DFT results

Compound	Space group	Theory	Result
CuZn3C2	P3m1	r2SCAN meta-GGA	crystallographic density D_x 6.00 g/cc; decomposition energy ΔE_d (compound minus competing phases) 114 meV per atom; atomization energy per atom 3.87 eV per atom; total density of states (TDOS) at E_F 0.20 per eV per atom
Ag2InGaTe4	I-4	r2SCAN meta-GGA	crystallographic density D_x 5.84 g/cc; decomposition energy ΔE_d (compound minus competing phases) 2 meV per atom; atomization energy per atom 2.86 eV per atom